When hexagonal AlCu [P6/mmm, no. 191] (uniaxial strain ∥ [1$\bar{1}$00]: +2.4%, transverse dimensions constant) is calculated with SevenNet-0 (machine-learned potential) (remark: without LO-TO splitting), the highest Γ-point phonon frequency is 341 cm⁻¹. We ran MACE-MPA-0+D3(BJ) (machine-learned potential) on cubic Ca$_{3}$SiO$_{5}$ [P$\bar{4}$3m, no. 215] and found that its E$_{form}$ is -3.21 eV atom⁻¹. Experiment gives Ca3SiO5 (phase not stated) a formation enthalpy of -2929.2 kJ/mol (single crystal, 298 K). When rhombohedral Nb$_{3}$Mo$_{3}$Pt$_{2}$ [R32, no. 155] is calculated with SevenNet-l3i5 (machine-learned potential), the average volume per atom is 16.8 Å³ per atom. When orthorhombic W$_{3}$Ru [Immm, no. 71] is calculated with PET-MAD-S 1.6 (machine-learned potential) (remark: without LO-TO splitting), the highest Γ-point phonon frequency is 222 cm⁻¹. When rhombohedral ordered Ga$_{0.8}$Al$_{0.2}$P$_{0.4}$As$_{0.6}$ [R3m, no. 160] is calculated with DFT-PBEsol, the elastic modulus C$_{13}$ is 36.62 GPa, the elastic modulus C$_{33}$ is 154.0 GPa, the elastic modulus C$_{44}$ is 40.25 GPa, the Poisson's ratio from the Hill-averaged bulk and shear moduli is 0.249, the empirical Vickers hardness estimate is 6.907 GPa and the polycrystalline P-wave velocity is 5.489 km s⁻¹. When FrRb2Ag3Bi2 [R-3m] is calculated with hybrid DFT (HSE06), the density is 6.255 g cm⁻³, the average nearest-neighbor distance is 3.240 Å, the a is 6.642 Å, the unit-cell edge length c is 23.67 Å and the mean bond length between the Bi site and its 3 nearest neighbours is 2.797 Å. When tetragonal Pd$_{5}$SiAs [P4/mmm, no. 123] is calculated with MACE-MPA-0 (machine-learned potential), the average volume per atom is 15.6 Å³ per atom. We ran DFT (r2SCAN) on trigonal TaNb$_{2}$RuN$_{4}$ [P3m1, no. 156] and found that its calculated energy gap is 0.00 eV.